DFT results

GdNb3Mo2H4 (P4/mmm) was studied in DFT (r2SCAN), where its net magnetic moment μ equals 0.71 μB/atom. TiNi8 (I4/mmm) was studied in DFT (r2SCAN), where its net magnetic moment μ equals 0.39 μB/atom. Within r²SCAN+rVV10, LiOH (R3m) is found to have a net magnetic moment μ of 0.00 μB/atom. Within DFT (r2SCAN), ThNiP (P213) is found to have a net magnetic moment μ of 0.00 μB/atom. Within DFT-PBE, Cr (Im-3m) is found to have a net magnetic moment μ of 0.00 μB/atom. Within PBE0, ordered Rb0.5K0.5F2 (P4/nbm) is found to have a net magnetic moment μ of 0.33 μB/atom. Na3Si5B3O16 (P2_1) was studied in DFT (r2SCAN), where its net magnetic moment μ equals 0.00 μB/atom. Within DFT (r2SCAN), Cs2Mg4Cd13 (R3m) is found to have a net magnetic moment μ of 0.00 μB/atom. Ni19O21 (C2/m) was studied in r²SCAN+U (remark: the magnetic order is undecided), where its net magnetic moment μ equals 0.07 μB/atom. AlSi4C4N (R3m) was studied in HSEsol, where its net magnetic moment μ equals 0.00 μB/atom. Cs2SiP2 (Ibam) was studied in HSEsol, where its net magnetic moment μ equals 0.00 μB/atom. YIn2N3 (Cmc2_1) was studied in DFT (r2SCAN), where its net magnetic moment μ equals 0.00 μB/atom. BaSn(SO4)2 (I-4) was studied in DFT-PBE, where its net magnetic moment μ equals 0.00 μB/atom. Within DFT (r2SCAN), B2 osmium monosilicide is found to have a net magnetic moment μ of 0.00 μB/atom. Tl2PbGeS4 (Cc) was studied in r²SCAN+rVV10, where its net magnetic moment μ equals 0.00 μB/atom. Within r²SCAN+U, Cr2O(PO4) (C2/c) is found to have a net magnetic moment μ of 0.00 μB/atom. BaMgMo2O8 (P-3m1) was studied in hybrid DFT (HSE06), where its net magnetic moment μ equals 0.00 μB/atom. Mg2CdAs2 (Cm) was studied in r²SCAN+rVV10, where its net magnetic moment μ equals 0.00 μB/atom. Within DFT (r2SCAN), Sm3Tl5 (Cmmm) (remark: 4f moments left out) is found to have a net magnetic moment μ of 0.00 μB/atom. Within DFT-PBE, Cs3MoF6 (P-31c) is found to have a net magnetic moment μ of 0.30 μB/atom. Within DFT (r2SCAN), CdCN2 (R-3m) is found to have a net magnetic moment μ of 0.00 μB/atom. Within DFT-PBE, CrV4N5 (Amm2) is found to have a net magnetic moment μ of 0.00 μB/atom. Within r²SCAN+rVV10, LuCuTe2 (P3m1) is found to have a net magnetic moment μ of 0.00 μB/atom. Within DFT-PBE, SrHgHf2O6 (R32) is found to have a net magnetic moment μ of 0.00 μB/atom.